Calculated properties

According to r2SCAN meta-GGA, potassium praseodymium palladium oxide (KPrPdO<sub>3</sub>) (#12) has a m<sub>e</sub>* along b of 0.18 mₑ, a conduction-band effective mass at 3° from the a axis of 8.4 mₑ and a m<sub>e</sub>* at 3° from the ab-plane normal of 38 mₑ.

At the r2SCAN meta-GGA level, yttrium rhenium oxide (Y<sub>3</sub>Re<sub>2</sub>O<sub>10</sub>) (#12) shows a m<sub>e</sub>* along b of 4.0 mₑ, an effective electron mass at 10° to the a* axis of 4.7 mₑ and an electron effective mass along a direction 10° from [001] of 14 mₑ.

At the r2SCAN meta-GGA level, CsBiGeO<sub>4</sub> (#11) shows a conduction-band effective mass at 2° from the a axis of 0.75 mₑ, a m<sub>e</sub>* along b of 1.2 mₑ and a m<sub>e</sub>* at 2° from the ab-plane normal of 2.1 mₑ.

At the r²SCAN+U level, vanadium oxide (V<sub>6</sub>O<sub>11</sub>) (#2) shows an electron effective mass at 4° from the b axis of 3.5 mₑ, a conduction-band effective mass at 29° from the a axis of 4.6 mₑ and a m<sub>e</sub>* at 25° from the ab-plane normal of 15 mₑ.

According to r2SCAN meta-GGA, gold iridium fluoride (AuIrF<sub>6</sub>) (#2) has an electron effective mass along a direction 8° from [101] of 2.2 mₑ, an electron effective mass along a direction 15° from [10−1] of 5.1 mₑ and an electron effective mass m* along a direction tilted 11° from the reciprocal axis b* of 17 mₑ.

According to r2SCAN meta-GGA, Sr2ZnUS5 (Cmc21) has an electron effective mass m<sub>e</sub>* along the a direction of 3.8 mₑ.

According to r²SCAN+rVV10, rubidium calcium selenide (Rb<sub>2</sub>CaSe<sub>2</sub>) (#72) has a c-axis electron effective mass of 0.30 mₑ, an electron effective mass m<sub>e</sub>* along the a direction of 0.33 mₑ and a m<sub>e</sub>* along b of 0.38 mₑ.

At the r²SCAN+rVV10 level, Tl<sub>2</sub>AgBr<sub>3</sub>Cl (#38) shows a c-axis electron effective mass of 0.89 mₑ and a m<sub>e</sub>* along b of 2.1 mₑ.

At the r²SCAN+rVV10 level, EuAl<sub>2</sub>Se<sub>2</sub>S<sub>2</sub> (#66) shows a m<sub>e</sub>* along b of 0.46 mₑ, an electron effective mass m<sub>e</sub>* along the a direction of 0.50 mₑ and a c-axis electron effective mass of 1.6 mₑ.

At the r²SCAN+rVV10 level, rubidium beryllium scandium selenide (RbBeScSe<sub>3</sub>) (#11) shows a m<sub>e</sub>* along b of 0.35 mₑ, an electron effective mass m<sub>e</sub>* along the a direction of 1.6 mₑ and an electron effective mass perpendicular to the ab plane of 5.7 mₑ.

At the r2SCAN meta-GGA level, Rb3Dy2ErO6 (C2/m, monoclinic) shows a m<sub>e</sub>* along b of 0.55 mₑ, an electron effective mass m<sub>e</sub>* along the a direction of 0.55 mₑ and an electron effective mass perpendicular to the ab plane of 0.64 mₑ.

According to r²SCAN+rVV10, Tl<sub>2</sub>PuO<sub>2</sub>Cl<sub>4</sub> (#12) has a m<sub>e</sub>* along b of 7.4 mₑ.

According to r²SCAN+rVV10, C12H15ClFN (P21) has an electron effective mass m<sub>e</sub>* along the a direction of 2.1 mₑ, a m<sub>e</sub>* along b of 3.1 mₑ and an electron effective mass perpendicular to the ab plane of 24 mₑ.

According to r²SCAN+rVV10, cesium strontium chloride (CsSr<sub>2</sub>Cl<sub>5</sub>) (#71) has an electron effective mass m<sub>e</sub>* along the a direction of 0.64 mₑ, a c-axis electron effective mass of 0.84 mₑ and a m<sub>e</sub>* along b of 0.92 mₑ.

According to r2SCAN meta-GGA, lithium copper fluoride (Li<sub>3</sub>CuF<sub>7</sub>) (#8) has a m<sub>e</sub>* along b of 0.75 mₑ and a c-axis electron effective mass of 1.8 mₑ.

At the r2SCAN meta-GGA level, GaSb<sub>4</sub>F<sub>13</sub> (#82) shows an electron effective mass in the ab plane of 1.5 mₑ and a c-axis electron effective mass of 2.3 mₑ.

According to r2SCAN meta-GGA, YSF (C2/m) has an electron effective mass m<sub>e</sub>* along the a direction of 0.54 mₑ, a m<sub>e</sub>* along b of 0.87 mₑ and an electron effective mass perpendicular to the ab plane of 3.0 mₑ.

At the r2SCAN meta-GGA level, lithium thallium bismuth oxide (Li<sub>4</sub>TlBiO<sub>6</sub>) (#5) shows an electron effective mass along a direction 8° from [101] of 0.41 mₑ, a m<sub>e</sub>* along b of 0.42 mₑ and an electron effective mass along a direction 6° from [10−1] of 0.46 mₑ.

At the r2SCAN meta-GGA level, Rb4AuO4 (I4/m) shows an electron effective mass in the ab plane of 6.6 mₑ.

At the r²SCAN+rVV10 level, AgAlTe2 (Pmn21) shows an electron effective mass m<sub>e</sub>* along the a direction of 0.11 mₑ, a c-axis electron effective mass of 0.19 mₑ and a m<sub>e</sub>* along b of 0.29 mₑ.

At the r²SCAN+rVV10 level, silver neptunium chloride (AgNpCl<sub>6</sub>) (#12) shows an effective electron mass m*<sub>e</sub> (∥ [10−1]) of 1.7 mₑ, an electron effective mass along a direction 2° from [101] of 2.1 mₑ and a m<sub>e</sub>* along b of 31 mₑ.

According to r2SCAN meta-GGA, RbHB2P2O9 (P21/c) has a m<sub>e</sub>* along b of 0.54 mₑ, an electron effective mass along a direction 9° from [101] of 0.55 mₑ and a conduction-band effective mass at 24° from the a axis of 0.58 mₑ.

At the r²SCAN+rVV10 level, sodium lead rhenium chloride (Na<sub>2</sub>PbReCl<sub>8</sub>) (#10) shows an electron effective mass along a direction 20° from [001] of 32 mₑ and an effective electron mass at 20° to the a* axis of 44 mₑ.

At the r²SCAN+U level, rubidium cerium fluoride (RbCeF<sub>4</sub>) (#62) shows a m<sub>e</sub>* along b of 29 mₑ.

According to r²SCAN+rVV10, CsNaAgCl3 (P21/m) has a m<sub>e</sub>* along b of 0.49 mₑ, an electron effective mass along a direction 2° from [001] of 0.63 mₑ and an effective electron mass at 2° to the a* axis of 0.74 mₑ.

At the r2SCAN meta-GGA level, ZnAsF<sub>5</sub> (#15) shows an electron effective mass along a direction 6° from [001] of 2.1 mₑ, an effective electron mass at 6° to the a* axis of 7.8 mₑ and a m<sub>e</sub>* along b of 12 mₑ.

According to r²SCAN+rVV10, C10H6N8 (P21/c) has a m<sub>e</sub>* along b of 1.7 mₑ and a c-axis electron effective mass of 3.0 mₑ.

At the r²SCAN+U level, NaLiFe(PO<sub>4</sub>)F (#62) shows a m<sub>e</sub>* along b of 5.1 mₑ.

According to r²SCAN+rVV10, potassium barium zinc sulfide (K<sub>2</sub>BaZn<sub>2</sub>S<sub>4</sub>) (#12) has a m<sub>e</sub>* along b of 0.31 mₑ, a conduction-band effective mass at 16° from the a axis of 0.32 mₑ and a m<sub>e</sub>* at 16° from the ab-plane normal of 0.43 mₑ.

At the r²SCAN+rVV10 level, RbTaSBr<sub>4</sub> (#5) shows an electron effective mass along a direction 7° from [001] of 0.65 mₑ, an effective electron mass at 7° to the a* axis of 2.8 mₑ and a m<sub>e</sub>* along b of 5.4 mₑ.

At the r²SCAN+rVV10 level, YAsTe (#62) shows a m<sub>e</sub>* along b of 0.19 mₑ, a c-axis electron effective mass of 0.20 mₑ and an electron effective mass m<sub>e</sub>* along the a direction of 0.25 mₑ.

At the r²SCAN+rVV10 level, Na2Au2UTe4 (C2/m, monoclinic) shows a m<sub>e</sub>* along b of 2.2 mₑ, a conduction-band effective mass at 6° from the a axis of 2.9 mₑ and a m<sub>e</sub>* at 6° from the ab-plane normal of 14 mₑ.